First-principles data

Cd2HgZnS4 [Cm] by DFT-LDA → calculated smallest direct gap 0.384 eV
ScBiAl2O6 [R3], +0.8% axial strain in the [0001] direction by PBE0 (remark: doubtful: the step to a band edge, which was taken from another method's bands, may not hold here) → calculated smallest direct gap 5.151 eV
MnSiN2 (manganese silicon nitride) [Pna2_1] by DFT (PBEsol) → calculated smallest direct gap 1.446 eV
InGa3Al2P6 [P-4m2], -1% biaxial strain parallel to (110) by DFT (PBEsol) → calculated smallest direct gap 1.236 eV